compound; symmetry; case; functional; remark; result; expt.
VGeAs; I4mm, No. 107; -; DFT (r2SCAN); -; lowest q = 0 optical phonon frequency ν_opt (minus sign if imaginary) 159.5 cm⁻¹; -
NbRh2Al3; P4/mmm, No. 123; +2% biaxial strain in the (001) plane; OFR2; -; "average DOS within approximately ±0.2 eV of the Fermi level 0.407 states/eV per atom; strain energy E_s 9.110 meV per atom; mean in-plane normal stress in the tension-positive convention 5.268 GPa"; -
NbTi3N4; Pmmm, No. 47; -; DFT (PBEsol); -; B_0 309 GPa; -
ScZn2SbS6; R3; -; DFT (r2SCAN); doubtful; electron effective mass 0.71 m_e; -
Ca4TeO3; Pm-3m, No. 221; -; LAK; doubtful: it includes the strain energy of another functional's geometry; E_f -2.1 eV/atom; -
Ca3N2; P63/mmc, No. 194; -; DFT (PBEsol); -; volume per atom 19 Å3/atom; -
Cd2SO; P-4m2; -; r²SCAN+rVV10; doubtful: it includes the strain energy of another functional's geometry; alloy formation enthalpy from the F-43m parent compounds CdS and CdO 53.60 meV per atom; -
AuPdSn; P4/nmm, No. 129; -; DFT (PBEsol); -; volume per atom 18 Å3/atom; -
Li3NbS3Te; R3m, No. 160; +1% biaxial strain in the (0001) plane; DFT (r2SCAN); -; "a 9.118 Å; lattice parameter c 9.935 Å; mass density 2.351 g/cm3; average nearest-neighbour interatomic distance 2.390 Å; min. Te–1NN distance 2.618 Å; longest center-to-vertex distance in the Te coordination polyhedron 2.927 Å"; -
Zn2OCl2; P-3m1, No. 164; -; SevenNet-0+D3(BJ) (machine-learned potential); -; lowest q = 0 optical phonon frequency ν_opt (minus sign if imaginary) -59.55 cm⁻¹; -
MoRu2Cu; P4/mmm; -; DFT (r2SCAN); -; "mass density 10.99 g/cm3; average nearest-neighbour interatomic distance 2.598 Å; a 3.108 Å; lattice parameter c 5.656 Å; average Ru-site bond length (12 nearest neighbors) 2.732 Å"; -
LuInV2O8; I-4m2, No. 119; -; hybrid DFT (HSE06); -; volume per atom 12 Å3/atom; -
rock-salt ZnTe; Fm-3m, No. 225; -; hybrid DFT (HSE06); doubtful: it includes the strain energy of another functional's geometry; E_f -0.3 eV/atom; ZnTe (F-43m): formation enthalpy -30 kcal/mol (298 K)
MgCd2ZnSTe3; Amm2; -; PET-OMat-S (machine-learned potential); -; B_0 38 GPa; -
ordered SnS0.25Se0.5Te0.25; P2/m, No. 10; -; DFT (PBEsol); -; volume per atom 27 Å3/atom; -
Nb2CoNi3Si4; C222, No. 21; -; vdW-DF-C09; doubtful: it includes the strain energy of another functional's geometry; alloy formation enthalpy from the I4/mmm parent compounds NbNi2Si2 and NbCo2Si2 7.760 meV per atom; -
MnBeZn2O4; I-42m, No. 121; -; DFT (PBEsol); -; volume per atom 10 Å3/atom; -
SrCdO2; P4/mmm, No. 123; -; HSE12s; doubtful; calculated minimum direct energy gap 1.409 eV; -
PdAlSb; F-43m; -; DFT (LDA); -; "average DOS within approximately ±0.2 eV of the Fermi level 0.273 states/eV per atom; Fermi-surface average of v_F 8.353 10⁵ m/s"; -
C; Fd-3m, No. 227; +2.4% biaxial strain in the (110) plane; hybrid DFT (HSE06); -; calculated minimum direct energy gap 6.320 eV; unstrained C (diamond, Fd-3m): smallest direct gap 7.4 eV (300 K)
NbTiCN; R3m, No. 160; at 7.5 GPa; PET-OMat-S (machine-learned potential); without LO-TO splitting; ω_max(Γ) 654 cm⁻¹; -
RbSr2TaO5; Immm, No. 71; -; GW (G0W0@HSE06); -; calculated minimum direct energy gap 5.752 eV; -
zinc-blende BP; F-43m, No. 216; -2.4% uniaxial strain along [001]; GFN1-xTB (tight binding); -; "strain energy E_s 5.627 meV per atom; applied uniaxial stress (σ > 0 for tension) -6.226 GPa"; -
In6AlN6Sb; R3m, No. 160; -; MACE-MPA-0 (machine-learned potential); -; B_0 56 GPa; -